Computed values

[optB88-vdW on rev-vdW-DF2 geometries] bare Co(0001), ordered monolayer of the amine C8H19N (R-NH2 → RNH2*, R = octyl), 4.76 molecules per nm², 1 per cell (remark: not checked against measurements): reaction energy per molecule (from the uncoated surface and the gas, negative if favourable) = -1.64 eV
[r2SCAN ΔSCF on r2SCAN+rVV10 geometries] a-Al2O3 with F coverage of 7.2 nm⁻², B atom (in BCl2; bonded to 2 Cl, and to O of the surface) of reacted BCl3 (split into BCl2 (on O) and Cl (on Al)), coverage 0.90 × 10¹⁴ cm⁻² (remark: not checked against measurements; one small patch, and a learned potential made the glass; the surface is metastable, as it has a lower form; other products may be lower): core-level B 1s binding-energy shift (relative to B bonded to 3 Cl in gaseous BCl3) = -0.72 eV, initial-state part of the B 1s shift (relative to B bonded to 3 Cl in gaseous BCl3) = -0.21 eV, final-state (screening) part of the B 1s shift (relative to B bonded to 3 Cl in gaseous BCl3) = -0.51 eV
[LAK on r2SCAN geometries] a-InGaZnO4 (cooling rate 3 K/ps), O atom (bonded to 2 In, 1 Ga and 1 Zn; 2.89 Å from the defect) at interstitial H (charge -1; as H on metal; nearest metals Zn at 1.5 Å, Ga at 2.5 Å, Ga at 2.7 Å, In at 2.9 Å and Ga at 3.0 Å) (remark: such values missed their lab check; a learned potential made the glass; usually not the lowest form at this charge; includes a lasting rearrangement of the glass): quadrupole coupling C_Q of ¹⁷O = 2.61 MHz
[r2SCAN-D4//ωB97X-D3(BJ) (ωB97X-V for some structures)] gas-phase oxidative addition Ru(cymene) + H2O → RuH(cymene)(OH), cymene: p-cymene (remark: the same calculation in ωB97M-V missed its lab check on activation energies): activation enthalpy at 298 K (from separated reactants, singlet path) = -12.0 kJ/mol